Calculated properties

tetragonal LaNi2BiAs in P4/nmm, tetragonal, (100) face, 6.6 Å thin film by DFT (r2SCAN) (remark: doubtful) -> density of electronic states g(E) within roughly 0.2 eV on either side of the Fermi level 0.596 states/eV per atom
orthorhombic Sr2MgBi2 in Cmc21, orthorhombic, (100) face, 4.9 Å thin film by hybrid DFT (HSE06) -> specific surface energy 0.62 J/m^2
triclinic Ca3Ag3Ga in P-1, triclinic, aluminum at the gallium position (Al_Ga), substituted fraction x = 1/4 by hybrid DFT (HSE06) -> substitution energy 0.27 eV
monoclinic SrLaCuTe3 in P21/m, monoclinic by DFT (PBEsol) -> mean atomic volume 31.8 Å3/atom
Ni5Si, (010)-oriented film, approximately 11 Å thick by hybrid DFT (HSE06) (remark: doubtful) -> electron work function 4.06 eV
NaH4AsO5 in P21/m, N substituting for O (next to 1 As and 3 H), 5% N by r²SCAN+SOC (remark: doubtful: the cells may differ in a second way, such as a distortion that only some of them made, so their differences needn't come from the stated change) -> maximum spin magnetic moment on a single atom 0.489 μB
Sr2AgCu3P4 in C222, Au substituting for Cu (5-fold site), 1 in 9 by r²SCAN+rVV10 -> substitution energy 0.39 eV
tetragonal SrPt2GaAl in I-4m2, tetragonal, (100) face, 8.4 Å thin film by WC (remark: doubtful: it includes the strain energy of another functional's geometry) -> specific surface energy 1.26 J/m^2
BaZnGa in Pnma, neutral Zn vacancy, 24-atom cell by hybrid DFT (HSE06) -> density of electronic states g(E) within roughly 0.4 eV on either side of the Fermi level 0.525 states/eV per atom
triclinic CsHS2O7 in P-1, triclinic, phosphorus at the oxygen position (P_O) (site 7 of 7), substituted fraction x = 1/28 by vdW-DF2 (remark: doubtful: it includes the strain energy of another functional's geometry) -> substitution energy 3.07 eV
tetragonal manganese aluminum germanide in I4mm, tetragonal by DFT (r2SCAN) -> c44 167.3 GPa, Poisson's ratio (Voigt–Reuss–Hill average) 0.197, vL (polycrystal) 7.114 km/s, transverse acoustic velocity vT in polycrystalline form 4.371 km/s, Debye temperature from elastic constants 614.8 K
SnWMoS6, neutral tin-on-sulfur antisite defect (Sn_S) (next to 2 Mo and 1 W) in a sheet, 27 atoms/cell by DFT (r2SCAN) (remark: doubtful) -> electron work function 5.21 eV
tetragonal ZrIr2Cu in P4/mmm, tetragonal by WC -> density of electronic states g(E) within roughly 0.4 eV on either side of the Fermi level 0.708 states/eV per atom
monoclinic Ti5MnIr6 in P2/m, monoclinic, vanadium at the titanium position (next to 8 Ir and 4 Ti), substituted fraction x = 1/10 by DFT (r2SCAN) (remark: not the ground state) -> lattice parameter a 4.506 angstrom, lattice constant b 5.861 angstrom, c 6.785 angstrom, average bond length at the dopant site (12 nearest neighbors) 2.763 angstrom, relative change in volume per atom -0.425 %
monoclinic Ba2CaLaTe4 in P2/m, monoclinic by hybrid DFT (HSE06) -> compression modulus 39 GPa
Sn3Ge2Se10 in C2/m by DFT (r2SCAN) (remark: doubtful: it includes the strain energy of another functional's geometry) -> formation energy -0.30 eV atom⁻¹